At the DFT-r2SCAN level, P at the Σ7 (321)[-111] symmetric tilt grain boundary in fcc Cu (substituting for Cu 1.1 Å from the boundary plane, one solute atom per 0.96 nm²) (remark: this method missed its lab check) shows an E_seg relative to a substitutional site in bulk Cu (negative if bound) of -0.46 eV.